DFT results

Formula	Symmetry	System	Theory	Cell volume per atom [Å³/atom]
Sc6GaC2Bi	P4/mmm	+2% uniaxial strain along [001]	PET-MAD-S 1.6 (machine-learned potential)	18.6
Ga5SbSe2Te7	No. 156	-	LDA	25.4